Calculated properties

Task: estimate the DFT (PBEsol) result for a (100) slab of Cu3InO2 in P2, #3 (13.6-Å-thick slab).
Answer: mean distance to the nearest neighbour 1.902 Å, distance between the film's outermost nuclei 12.06 Å and shortest distance between two atoms 1.793 Å

Task: estimate the PW91 result for AlGaSb2 in P3m1.
Answer: calculated band gap 0.20 eV

Task: estimate the DFT (PBE) result for a (010) slab of Al2GaAs2P in Cm, #8 (10.0-Å-thick slab).
Answer: mean distance to the nearest neighbour 2.398 Å, distance between the film's outermost nuclei 8.537 Å and shortest distance between two atoms 2.338 Å

Q: What does DFT (PBEsol) give for indium at the titanium position (In_Ti) (site 2 of 3) in TiSiC2 in P3m1, #156 (substitution level 1/9) (remark: doubtful)?
A: The net spin moment of the cell is 0.362 μB and the largest spin moment on one atom is 0.020 μB.

Task: estimate the PET-MAD-S 1.6 (machine-learned potential) result for neutral interstitial arsenic (As_i) in Sb3As in R-3m, #166 ((0001) biaxial strain ε = +1.5%, 32-atom cell, As-rich limit).
Answer: formation energy 1.23 eV

Q: What does DFT (PBEsol) give for neutral antisite sulfur on the selenium sublattice (S_Se) in SnPbSSe in R3m, #160 (28-atom supercell)?
A: The mean outward shift of the defect site's first shell of neighbours is -0.057 Å and the largest shift of a host atom is 0.062 Å.

Task: estimate the r2SCAN+rVV10 result for a two-dimensional crystal of ordered Ge0.5Si0.5P.
Answer: ionization potential 5.99 eV

Task: estimate the DFT (PBE) result for a two-dimensional crystal of BiSbSe2Te.
Answer: energy of mixing from Bi2Se2Te and Sb2Se2Te as such sheets 0.958 meV/atom